An In atom (bonded to 4 O; to 5 O without the defect; 3.94 Å from the defect) at an O vacancy holding one H (charge -1; as H on metal; the missing O was bonded to 3 In; nearest metals In at 2.1 Å, In at 2.1 Å, In at 3.1 Å, In at 3.6 Å and Ga at 3.7 Å) in amorphous In-Ga-Zn oxide (In:Ga:Zn = 10:1:1) was studied in LAK on r2SCAN geometries (remark: such values missed their lab check, which had only other elements; a learned potential made the glass; it may ionize in a larger cell; metals trap two of the electrons, and in HSE06 such forms are almost never as stable as charge +1; includes a lasting rearrangement of the glass), where its quadrupole coupling C_Q of ¹¹⁵In equals -164 MHz.
a peroxide-type STH defect (q = +2) in a-InGaZnO4 (low density, 5.24 g cm⁻³) (mean over sites at the VBM, electron chemical potential at the CBM, referenced to the defect-free host film) was studied in HISS (remark: a learned potential made the glass; not checked against measurements, and a related check on crystals missed), where its formation energy (charge +2) equals 4.65 eV.
the 180° polarization domain wall with (100) as its wall plane in ferroelectric tetragonal PbTi0.667Hf0.333O3 (a random 180-site arrangement, no configurational averaging) was studied in HSE06 on r2SCAN+rVV10 geometries (remark: not checked against measurements; the walls aren't all flat), where its wall energy equals 130 mJ/m².
the Σ9 (5 5 11)/(1 1 13)[1-10] asymmetric tilt grain boundary in diamond-cubic Si was studied in r2SCAN (remark: not checked against measurements; a lower structure may exist), where its work of separation to the crystal's plain, relaxed faces equals 2.70 J/m².
Within optB88-vdW//rev-vdW-DF2, CHC adsorbed on Al-terminated theta-CuAl2(001) (remark: the same calculation in rev-vdW-DF2 missed its lab check; the surface itself rearranges) is found to have a formation energy (against CH4(g) and H2(g)) of 3.11 eV.
Within ωB97M-V/SMD//B3LYP-D4, the cleavage of the Ge–H bond in the Ge(SiH3)2(OH)–H cluster model of SiGe by HF2⁻ in aqueous solution (microsolvated by 3 additional H2O, c(etchant) = 1 mol/L, direct path without an adduct) (remark: this method missed its lab check) is found to have a Gibbs energy of the reactant complex relative to the separated reactants (25 °C) of 20.3 kJ/mol, a Gibbs energy of the transition state relative to the separated reactants (Ge-F forms, Ge-H breaks and H transfer, 25 °C) of 109.3 kJ/mol and a Gibbs energy of the product complex relative to the separated reactants (25 °C) of -8.8 kJ/mol.
The reaction O(surface) + Br2(g) → 2 Br(surface) + 1/2 O2(g) on initially bare wurtzite ZnO(10-10) after substituting 2 Br for each of 0.7 O per nm² (1.34 nm^2 surface supercell) was studied in r2SCAN+rVV10 (remark: not checked against measurements), where its mean reaction energy (from zero up to this coverage) equals -1.35 eV.
Within PBE0-D3(BJ)/SMD//B3LYP-D4, the aqueous cleavage of the Si-Sn bond of SiF3-SnH3 (a cluster model of SiGeSn) by HF (3 further explicit waters, etchant at 1 mol/L, associative path) (remark: this method missed its lab check; in ωB97M-V/SMD it lies below a neighboring minimum, so is no barrier from that side) is found to have a Gibbs energy of the fourth transition state relative to the separated reactants (H transfer, 25 °C) of 36.8 kJ/mol.
the surface reaction CCHCO_ads → CHC_ads + CO_ads over Mo(110) was studied in RPBE//rev-vdW-DF2, where its activation barrier from the adsorbed reactant equals 0.65 eV.
Within optB88-vdW//rev-vdW-DF2, HfGa2-type Al2Ti is found to have a formation energy of -0.4 eV/atom.
Within RPBE//PBE0-D3(BJ), the gas-phase reaction CH3C(CH2)OH → CH2CCH2 + H2O (remark: not checked against measurements) is found to have a reaction enthalpy at 298 K of 93.4 kJ/mol.
Within HISS, an O vacancy decorated with 2 H atoms close to the a-Al2O3/bixbyite-In2O3(001) interface (depth in a-Al2O3 = 1.9 Å, relative to interface 1) (remark: one site in one model; the passivant doesn't stay bonded at the defect; includes a wider rearrangement of the stack; the same calculation in HSE06 missed its lab check) is found to have a transition level above valence band of bixbyite In2O3 (+4/+2) of 3.48 eV.
Within ωB97M-V/SMD//B3LYP-D4, the third transition state in the aqueous cleavage of the Si-O bond of Si(OH)3-OSi(OH)3 (a cluster model of SiO2) by acid hydrolysis with H3O⁺ (4 further explicit waters, etchant at 1 mol/L, associative path; at this point: H transfer) (remark: a structure keeps a stray imaginary mode) is found to have a Si-O Wiberg bond order (bond to the leaving group) of 0.37, an intrinsic atomic orbital charge on the central Si of 1.89 e and an intrinsic atomic orbital charge on the leaving O of -0.85 e.
a free pair of neutral rubidium and niobium atoms (spin-polarized (unrestricted), lowest state found) was studied in scalar-relativistic r2SCAN, where its expectation value of S² (2.2 Å apart) equals 12, its expectation value of S² (2.4 Å apart) equals 12, its expectation value of S² (2.6 Å apart) equals 12 and its expectation value of S² (2.8 Å apart) equals 12.
tetragonal (P4mm) PbTiO3(001) sandwiched between short-circuited Pt(001) electrodes (17 cation planes thick, ending in TiO2, at -3% biaxial strain, fcc Pt strained to fit the film, abrupt single-domain model, planes counted from the interface that the polarization points away from) was studied in r2SCAN+rVV10 (remark: not checked against measurements), where its out-of-plane polar cation-anion offset in cation plane 7 equals 0.50 Å, its out-of-plane polar cation-anion offset in cation plane 8 equals 0.74 Å, its out-of-plane polar cation-anion offset in cation plane 9 equals 0.51 Å, its out-of-plane polar cation-anion offset in cation plane 10 equals 0.73 Å, its out-of-plane polar cation-anion offset in cation plane 11 equals 0.50 Å and its out-of-plane polar cation-anion offset in cation plane 12 equals 0.73 Å.
AlMe2Cl adsorbed on Pt(111), with a quarter layer of O in fcc hollows (2×2) (coverage 0.94 per nm², intact) was studied in vdW-DF2 (remark: at best metastable, as a reacted form is lower in r2SCAN+rVV10), where its shortest bond from adsorbate Al to surface O equals 1.89 Å.
Within ωB97X-D3(BJ), gaseous SiOF2⁻ (doublet, anion of: difluorooxosilicon) is found to have a Si-O distance of 1.549 Å, a Si-F distance (center to ligand) of 1.651 Å, a F-Si-F angle of 99 degrees and a F-Si-O angle of 117 degrees.
Within rev-vdW-DF2 on r2SCAN+rVV10 geometries, the reaction Si-O + H2 → Si-H + H-O of one molecule with one Si-O bond in amorphous-phase HfSiO4 (at the bond with the most stable TS found) (remark: barely checked against measurements; a learned potential made the glass; probably about 0.2 eV too low, to judge by coupled cluster on molecules; the search is unsure in glasses with a metal; the attacked bond doesn't fully break) is found to have an activation barrier (from the molecule's lowest state beside the bond) of 1.17 eV.
Within RPBE//rev-vdW-DF2, the reaction Ru(Me-amd)2* → Ru(Me-amd)* + Me-amd* on Al-terminated RuAl(100) (Me-amd: N,N'-dimethylacetamidinate) (remark: this method puts whole depositions too far uphill) is found to have a reaction energy (each species adsorbed separately) of -0.55 eV.
Within r2SCAN+rVV10, pyrrole adsorbed on TiN(111), with a full layer of O in the places of the next N, and H on one O in three (coverage 1.08 per nm², intact) (remark: an idealized termination) is found to have a shortest hydrogen bond (N-H···O, from the adsorbate's H to the acceptor) of 2.04 Å and a largest change in N-H bond length on adsorption of 0.010 Å.
An O atom (of a hydroxyl; neighbours Ga at 1.91 Å (which has 4 O), Zn at 2.02 Å (4 O), Zn at 2.21 Å (4 O); H at 1.015 Å; 1.01 Å from the defect) at interstitial H (charge -1; as a hydroxyl; nearest metals Zn at 2.2 Å, Ga at 2.3 Å, Zn at 2.5 Å, Zn at 2.6 Å and Zn at 2.7 Å) in amorphous gallium zinc oxide with an atomic Ga:Zn ratio of 1:5 was studied in LAK on r2SCAN geometries (remark: such values missed their lab check; a learned potential made the glass; metals trap two of the electrons, and in HSE06 such forms are almost never as stable as charge +1; includes a lasting rearrangement of the glass; the sign means little, as η is near 1), where its quadrupole coupling C_Q of ¹⁷O equals -4.63 MHz and its field-gradient asymmetry η equals 1.
Ruddlesden-Popper Sr3Ti2O7 with 1 Hf for Ti in 2 formula units (stress-free, space group C2, the ideal Ruddlesden-Popper cell's axes a ≤ b) was studied in r2SCAN+rVV10 (remark: not checked against measurements; the cell is polar, so this may be a frozen ferroelectric's response; includes local shifts around the defects), where its ionic polarization from formal charges equals 1.2 μC/cm².
A C atom (bonded to 3 H and C) of intact adsorbed EtOH on TaN(100) (cubic, clean, distorted) (coverage = 0.65/nm2) was studied in r2SCAN on r2SCAN+rVV10 geometries (remark: the thin slab distorts; the surface is metastable, as it has a lower form; the hole is probably overscreened in this small cell), where its Bader charge of C (with the core hole, counting its charge) equals -1.13 e and its adsorbate's gain of Bader electrons with the core hole (which overstates the charge transfer) equals 0.49.
SiClF* dissociation to SiF* + Cl* on the NiSi(111) surface exposing both Ni and Si was studied in harmonic transition-state theory on RPBE//rev-vdW-DF2 (remark: no saddle, as the path falls straight to the products), where its log10 of the forward rate constant in s⁻¹ (200 °C) equals 7.9, its log10 of the forward rate constant in s⁻¹ (300 °C) equals 8.7, its log10 of the forward rate constant in s⁻¹ (400 °C) equals 9.2 and its log10 of the backward rate constant in s⁻¹ (300 °C, per site at unit coverages) equals 2.7.